Calculated properties

AlBiS3 [R3c, #161], at 1.5 GPa
functional: PBEsol
remark: without LO-TO splitting
maximum zone-center phonon frequency (no LO-TO splitting): 357 cm^-1

Mg7V [Fm-3m, #225]
functional: PBE
remark: not the ground state
net spin moment: 0.3 μB/atom

InGaAl2O6 [R3]
functional: PBE
lowest zone-center optical phonon frequency (negative if imaginary): 150.6 cm^-1
mean high-frequency relative permittivity: 3.996
long-wavelength refractive index n_∞ averaged over polarisation directions: 1.999
signed birefringence (n_ε − n_ω): 0.000

CuF4Sb [Cmmm, #65], at 6 GPa
functional: PBEsol
cell volume per atom: 14 Å³/atom

CMoNTa [P3m1, #156], +2.4% shear strain between [0001] and [1-100]
functional: revTPSS
electronic density of states near the Fermi level (within about 0.2 eV): 0.261 states/eV per atom
mean magnitude of the group velocity on the Fermi surface: 3.569 10⁵ m/s

HfS2, two-dimensional crystal, +3% uniaxial strain in its plane, at right angles to a shortest lattice vector, other dimensions held
functional: PBEsol
calculated lowest direct bandgap: 1.778 eV

MoNbTe4 [Cm, #8]
functional: r2SCAN+rVV10
mass per unit volume: 7.421 g/cm^3
average nearest-neighbor distance: 2.738 Å
cell length a: 13.86 Å
cell length b: 3.637 Å
c lattice constant: 6.282 Å
β angle of the conventional unit cell: 98.76 °

Cl12Cs4HfTi [R-3m, #166], at 8 GPa
functional: PET-OMat-S (machine-learned potential)
cell volume per atom: 24 Å³/atom